HSE06 gives F interstitial defect in amorphous Ga2O3 (at a site where it rests at charge -1 as a fluoride ion, with F bonded to Ga at 1.95 Å, Ga at 1.98 Å, Fermi level at the conduction band minimum, against ½F2) (remark: a learned potential made the glass; not checked against measurements; one site in one model) a formation energy (charge -1) of -3.82 eV. r2SCAN+rVV10 gives α-cristobalite SiO2(101) with 4.9 single silanols per nm², after replacing 2.5 OH per nm² by Cl (1.63 nm² cell) a mean Bader charge before the modification (surface Si bonded to 1 Cl of the added atoms) of 3.35 e, a mean Bader charge after the modification (surface Si bonded to 1 Cl of the added atoms) of 3.30 e, a mean length of the intact back bonds to O before the modification (surface Si bonded to 1 Cl of the added atoms) of 1.618 Å and a mean length of the intact back bonds to O after the modification (surface Si bonded to 1 Cl of the added atoms) of 1.611 Å. binary-encounter-Bethe (BEB) theory on Hartree-Fock orbitals with an ωB97M-V threshold predicts that gaseous SbH2F (name: fluorodihydridoantimony) (remark: not checked against measurements) has a total electron-impact ionization cross section at 12 eV of 0.303 Å², a total electron-impact ionization cross section at 15 eV of 0.990 Å², a total electron-impact ionization cross section at 20 eV of 2.25 Å², a total electron-impact ionization cross section at 30 eV of 4.10 Å², a total electron-impact ionization cross section at 50 eV of 5.47 Å² and a total electron-impact ionization cross section at 70 eV of 5.72 Å². ωB97M-V//PBE0-D3(BJ) gives the gas-phase reaction As(OiPr)3 + NH3 → As(NH2)(OiPr)2 + iPrOH (remark: not checked against measurements) a reaction enthalpy at 298 K of 31.8 kJ/mol, a Gibbs energy of reaction at 298 K and 1 bar of 21 kJ/mol, a Gibbs energy of reaction at 500 K and 1 bar of 11 kJ/mol and a Gibbs energy of reaction at 700 K and 1 bar of 0.0 kJ/mol. r2SCAN+rVV10 gives an unsupported (100) nanosheet comprising 6 cationic layers of m-HfO2 (P21/c) (with 2 × (O replaced by NH) on each face per 27 Å² cell) (remark: not checked against measurements; sensitive to the arrangement of H; the k-mesh can miss a band edge) an electron affinity (from the bulk band edge, mean of both faces) of 1.61 eV. optB88-vdW//rev-vdW-DF2 predicts that the reaction Al(MeCp)* → Al* + (MeCp)* on Al/Sc-terminated Al3Sc(111) (remark: this method puts whole depositions too far uphill) has a reaction energy (each species adsorbed separately) of -0.49 eV. ωB97M(2)//PBE0-D3(BJ) predicts that gaseous RhF4 has an energy of the broken-symmetry doublet relative to the quartet of 57.7 kJ/mol. RPBE + dilute-defect thermodynamics gives Re2Al in I4/mmm (0.2 at.% excess Al) (remark: the same calculation in r2SCAN missed its lab check on diffusion in compounds; the path's top is no true saddle, so the barrier is a little low) an effective activation energy at 300 °C of diffusion by the Re vacancy, formation plus migration (in the basal plane) of 3.90 eV. harmonic transition-state theory on optB88-vdW//rev-vdW-DF2 gives scission of a ring bond in cyclo[C(CH)CCHCHCH]*, yielding CHCCHCHCHC*, on Pt(111) (remark: the same calculation in rev-vdW-DF2 missed its lab check on barriers) a log10 of the forward rate constant in s⁻¹ (200 °C) of 3.2, a log10 of the forward rate constant in s⁻¹ (300 °C) of 5.0, a log10 of the forward rate constant in s⁻¹ (400 °C) of 6.3 and a log10 of the backward rate constant in s⁻¹ (300 °C) of 0.0. transition-state theory on r2SCAN+rVV10 predicts that one He atom in hydrogenated amorphous silicon carbide (SiC:H) with 42% H (modelled as Si40C44H60) (remark: not checked against measurements; the glass is a bond-switching model; uncertain by an order of magnitude or more; a real film may be far more permeable) has a log10 of the permeability in mol/(m s Pa) (dilute gas, 25 °C, median over 5 cells) of -23.6, a log10 of the permeability in mol/(m s Pa) (dilute gas, 200 °C, median over 5 cells) of -19.8 and a log10 of the permeability in mol/(m s Pa) (dilute gas, 400 °C, median over 5 cells) of -17.8. r²SCAN gives C in place of Si close to the boundary between the SiO2 film and the 4H-SiC(1-100) substrate (2.0 Å into the 4H-SiC from interface 1, at a site bonded to 4 C, Fermi level at the VBM of 4H-SiC, against graphite and Si) (remark: one site in one model; includes a wider rearrangement of the stack; not checked against measurements) a formation energy (charge +2) of 5.62 eV. ωB97M-V/SMD//B3LYP-D4 gives the wet-chemical step in which aqueous OH⁻ breaks the Si-Cl bond on post-halogen-etch silicon (modeled as the cluster SiH(SiH3)2-Cl) (3 further explicit waters, etchant at 1 mol/L, direct path with no adduct) (remark: this method missed its lab check; no saddle was found, so a constrained structure stands in for it) an electronic energy of the transition state relative to the separated reactants (Si-O forms, Si-Cl breaks and H transfer) of -25.5 kJ/mol. r2SCAN+rVV10 gives initially clean Cu(111) after adsorption of 9.1 H atoms per nm² (0.66 nm² cell) (remark: from a provisional projection) a mean ICOHP of the intact back bonds to Cu before the modification (surface Cu bonded to 2 H of the added atoms) of -0.86 eV and a mean ICOHP of the intact back bonds to Cu after the modification (surface Cu bonded to 2 H of the added atoms) of -0.73 eV. HISS predicts that an O vacancy near the interface of amorphous HfO2 on amorphous InGaZnO4 (1.5 Å into the amorphous HfO2 from interface 2, total charge +2, reaction: among the atoms of H in the O vacancy + H on a nearby anion, a step that breaks Hf-O, Hf-O, Hf-O and O-H and forms Hf-O, Hf-O and O-H) (remark: one path at one site in one model; not checked against measurements) has a reaction energy (final less initial state) of -0.01 eV. r2SCAN with HSE06 band edges predicts that a substitutional Mn impurity at the Ga site (Mn_Ga) in hexagonal GaN (remark: such peaks were too low in GaN; this method missed its lab check on levels) has an emission peak if radiative (electron capture at charge +1) of 1.20 eV. ωB97M-V//ωB97X-D3(BJ) gives the gas-phase dissociation SiCl2(OEt)⁻ → SiCl(OEt) + Cl⁻ (remark: not checked against measurements) a dissociation energy at 0 K of 1.65 eV. rev-vdW-DF2 predicts that IrO adsorbed on Ir(211) has a net Bader charge on the adsorbate of -0.08 e, a work function change on adsorption (one adsorbate per 1.09 nm²) of 0.33 eV and a highest harmonic wavenumber of the adsorbate of 909 cm-1. r²SCAN gives the Σ21 (4-21)[11-2] symmetric tilt grain boundary in bcc Nb (remark: not checked against measurements) a work of separation to the crystal's plain, relaxed faces of 3.73 J/m² and a work of cleaving the perfect crystal on the boundary's planes of 4.93 J/m². ωB97M-V//r2SCAN+rVV10 predicts that the etch step (*AsF)(*F)GaF2 → the surface without it + GaF3(g) (GaF3 leaving; once the site has reacted with 3 F2) on clean (110) surface of GaAs (1.35 nm² cell) (remark: not checked against measurements; the products lie above the transition state; the saddle covers only part of the step) has an activation barrier of 0.34 eV and an overall barrier (largest rise from any state to a later one, desorption included) of 1.45 eV. transition-state theory on r2SCAN+rVV10 gives the reaction Si2H6(g) → Si2H5* + H* (dissociative adsorption) at two neighbouring rebonded atoms at a step's foot (bare Ge and bare Ge) on H-covered Si(001)-(2×1) with rebonded SB step edges, apart from the reacting sites (4.73 nm² cell) (remark: this method missed its lab check on barriers) a log10 of the rate constant of crossing the barrier in s⁻¹ (from the adsorbed state, 800 °C) of 11.6 and a log10 of the rate constant of crossing the barrier in s⁻¹ (from the adsorbed state, 1000 °C) of 11.6. RPBE//rev-vdW-DF2 predicts that an adlayer of atomic O on Si-terminated PtSi(011) (axes b < a < c) (1.58 nm² cell) (remark: not checked against measurements; the surface itself rearranges; lies above a mixture of thinner and denser layers in rev-vdW-DF2) has a mean formation energy per adsorbate (2.5 per nm², against O2(g)) of -2.48 eV. RPBE//rev-vdW-DF2 gives the dissociation of adsorbed CH3OH into adsorbed CH3O and H on CH2CHCH2-precovered Rh(111) (3.0 CH2CHCH2 per nm²) (1.01 nm² cell) (remark: any barrier to entering the layer is left out) an energy of the transition state relative to the gas-phase reactant of 1.21 eV. PBE0-D3(BJ)//ωB97X-D3(BJ) predicts that the gas-phase proton-transfer reaction Co(CH2CHCH2)(CO)3 + CH3OH → Co(CH3O)(CO)3 + CH3CHCH2 (remark: the same calculation in ωB97M-V missed its lab check on activation energies) has an activation enthalpy at 298 K (from separated reactants, singlet path) of 89.6 kJ/mol. CCSD(T)//ωB97X-D3(BJ) predicts that the gas-phase dissociative ionization e⁻ + TiCl(OEt) → TiCl + OEt⁺ (rearranged) + 2 e⁻ (remark: not checked against measurements) has a thermochemical threshold energy at 0 K of 11.44 eV.